Task: estimate the rev-vdW-DF2 result for an adatom of carbon on the (111)-oriented molybdenum surface (1.9 C atoms/nm², most stable site).
Answer: ν<sub>min</sub>(C) (lowest of 3 modes, fixed host) 357 1/cm, C local vibrational mode (LVM) frequency, middle of three, host frozen 483 1/cm and C local vibrational mode (LVM) frequency, highest of three, host frozen 499 1/cm

Task: estimate the rev-vdW-DF2 result for atomic carbon adsorbed on the Ni–Si-terminated (010) surface of NiSi (axes b < a < c, 1.7 C atoms/nm², most stable site).
Answer: ν<sub>min</sub>(C) (lowest of 3 modes, fixed host) 377 1/cm, C local vibrational mode (LVM) frequency, middle of three, host frozen 484 1/cm and C local vibrational mode (LVM) frequency, highest of three, host frozen 824 1/cm